PBEsol ΔSCF on r2SCAN geometries run on zincblende SeZn in F-43m, cubic, Al on the Zn site complexed with Li on the Zn site, charge 0, atom: Li with 4 Se at 2.46 to 2.51 Å, part of the defect (remark: such values missed their lab check, which had only other elements) finished: Li 1s BE shift referenced to the lithium-on-zinc defect with charge -1 = 0.40 eV